La6Ir3Au2 (space group C2/m) by r2SCAN → resistivity times mean free path along worst axis 43.1 ×10⁻¹⁶ Ω m²
CaGaGe (space group C2/m) by r2SCAN → resistivity times mean free path along worst axis 39.9 ×10⁻¹⁶ Ω m²
Sn2TaS2 (space group P63/mmc) by r2SCAN+rVV10 → resistivity times mean free path along worst axis 259 ×10⁻¹⁶ Ω m²
LaRuZn2 (space group Pnma) by r2SCAN → resistivity times mean free path along worst axis 58.8 ×10⁻¹⁶ Ω m²
rutile NbO2 by r2SCAN → resistivity times mean free path along worst axis 19.9 ×10⁻¹⁶ Ω m²
Ba3Ti2NbO9 (space group P-3m1) by r2SCAN+U → resistivity times mean free path along worst axis 262 ×10⁻¹⁶ Ω m²
La2NiRh3Ga4 (space group P-4m2) by r2SCAN → resistivity times mean free path along worst axis 28.9 ×10⁻¹⁶ Ω m², spin polarisation of current 5 %
Dy2Ni2Sn (space group P4/mbm) by r2SCAN → resistivity times mean free path along worst axis 20.3 ×10⁻¹⁶ Ω m²